{"formula": "Ba2ScO3F", "sg": "P4/nmm", "xc": "PBEsol", "static k value": 20.1}
{"formula": "Rb2CdZn2O4", "sg": "C2/m, monoclinic", "xc": "PBEsol", "remark": "doubtful", "static k value": 12.9}